With r²SCAN+rVV10, we obtain for a short-circuited W(110)/Hf0.5Zr0.5O2(001)/W(110) capacitor with a polar Pca2_1 film (8 cation planes thick, ordered alloy, bcc W strained to fit the film, abrupt single-domain model, polarization counted from cubic fluorite, with 1/2 N added for each outermost cation at its top interface, polarized away from the top interface, at the interface that the polarization points toward) (remark: not checked against measurements) an areal number density of film O to electrode W contacts of 8.8 per nm², a shortest O(film)–W(electrode) distance of 2.02 Å, an interatomic distance averaged over O(film)···W(electrode) contacts of 2.09 Å, an areal number density of film Zr to electrode W contacts of 15.1 per nm², a shortest Zr(film)–W(electrode) distance of 2.82 Å and an interatomic distance averaged over Zr(film)···W(electrode) contacts of 3.26 Å.